DFT results

At the RPA@PBEsol//r2SCAN+rVV10 level, SiCl4 on NH2/H-terminated Si(100)-(2×1), one of each per dimer, with the NH2 groups all on one side of the dimer row (0.85 intact molecules per nm²) (remark: not checked against measurements) shows an energy of adsorption, negative when adsorption is favorable of -0.26 eV. At the DLPNO-CCSD(T)/CBS//B3LYP-D4 plus ωB97M-V/SMD solvation level, Si(CH3)(OH)2–OH + HF (aqueous Si–O cleavage, low-k organosilicate cluster model) (3 extra explicit H2O, [etchant] = 1 M, associative pathway) (remark: this method missed its lab check) shows a free energy of the pre-reaction complex with respect to the isolated reactants at 25 °C of 21.9 kJ mol⁻¹, a Gibbs free energy difference ΔG at 25 °C of transition state 1 (Si-F formation accompanied by H transfer) with respect to the sum of the isolated reactants of 81.1 kJ mol⁻¹, a free energy of intermediate 1 (adduct) at 25 °C with respect to the separated reactants of 73.6 kJ mol⁻¹, a relative Gibbs energy of the adduct INT2 (25 °C, separated reactants as zero) of 32.5 kJ mol⁻¹, a Gibbs free energy of the third intermediate (adduct) relative to the separated reactants at 25 °C of 29.0 kJ mol⁻¹ and a Gibbs free energy of the product complex relative to the separated reactants at 25 °C of -6.2 kJ mol⁻¹. At the transition-state theory on r2SCAN+rVV10 level, tetrakis(dimethylamido)hafnium adsorbed on a full inhibitor layer of aniline (bound by aniline → C6H6N* + ½ H2; 1.9 per nm²), less one molecule per cell, on bare Ru(0001) (1.57 nm² cell, gas at 10 Pa) (remark: not checked against measurements; with estimated vibrations) shows a base-10 logarithm of the equilibrium fractional coverage of the intact adsorbate at 250 °C, without reactions of 0.0. According to r2SCAN+rVV10, polar orthorhombic (Pca21) HfO2 with Lu on 12.5% of the cation sites and Nb on 12.5% of the cation sites (stress-free, one quasi-random Hf24Lu4Nb4O64 cell) has a direction-averaged clamped-strain static permittivity of 22.9, an εaa(0) at fixed strain, a being the long axis of 20.5, an εb at fixed strain (static) of 25.0 and a clamped static relative permittivity along the polar axis c of 23.3. At the scalar-relativistic CCSD(T) level, an isolated pair of neutral Mg and V atoms (lowest electronic state found, relative to the separate atoms) (remark: not checked against measurements) shows an interaction potential at an internuclear distance of 2.2 Å of 0.701 eV, an interaction potential at an internuclear distance of 2.4 Å of 0.163 eV and an interaction potential at an internuclear distance of 2.6 Å of -0.061 eV. According to r2SCAN+rVV10, an otherwise bare Cu2O(111) surface with adsorbed acetylacetone enol (0.81 intact molecules per nm²) has a Bader charge on the adsorbate (net, positive for electron loss) of 0.03 e and an E_vac(after adsorption) − E_vac(before adsorption) of -1.23 eV. At the r2SCAN meta-GGA level, Gd-doped wurtzite AlN with Gd on 33.3% of cation sites (ε = +1% (biaxial), (0001) film, Al32Gd16N48 SQS supercell, collective wurtzite-to-wurtzite inversion via the layered-hexagonal geometry) (remark: not checked against measurements) shows a ferroelectric switching barrier of 322.4 meV per formula unit and a ΔE between final and initial polarization states, E_final − E_initial, with dopants kept on their original sites of 1.8 meV per formula unit. According to r2SCAN meta-GGA, Sn substituting for Al (Sn_Al) in aluminum nitride (AlN) (defect charge of +1) has a minimum principal value of the onsite force-constant tensor Φii of the tin atom of 25.6 eV/Å², an on-site force constant of Sn along the intermediate principal axis of 28.9 eV/Å² and a largest eigenvalue of the on-site force-constant matrix of Sn of 28.9 eV/Å². According to HSE06 on r2SCAN geometries, an additional copper atom in the amorphous Ta2O5 matrix (q = +2, midgap Fermi level, mean over the most stable site in each supercell) (remark: not checked against measurements; a learned potential made the glass) has a formation energy with μ_Cu set to the energy of an isolated Cu atom of -3.58 eV. According to CCSD(T)//PBE0-D3(BJ), the gas-phase reaction AlHMe2 + NH3 → AlHMe(NH2) + CH4 (remark: not checked against measurements) has a reaction enthalpy ΔHr at T = 298 K of -104.3 kJ mol⁻¹. At the r2SCAN+rVV10 level, the reaction Ge-H* + SnCl4 → Ge-SnCl3* + HCl on Ge(100)-(2×1) with two H per dimer, one on each dimer atom (supercell area of 1.28 nm²) shows a d(Sn–Ge) of the new bond in the product of 2.62 angstrom. At the r2SCAN+rVV10 level, polar orthorhombic HfO2 whose cation sites are 12.5% La and 6.25% Ti, with 3.12% of the O sites vacant to compensate (0 GPa, Hf26La4Ti2O62 quasirandom supercell, single configuration, single domain, 1-axis on the long axis, 3-axis on the polarization vector as defined from cubic fluorite) (remark: not checked against measurements; the polar phase is strongly distorted; uncertain, as one strain is very soft; functionals disagree widely) shows a d33 piezoelectric coefficient of -3.0 pm/V.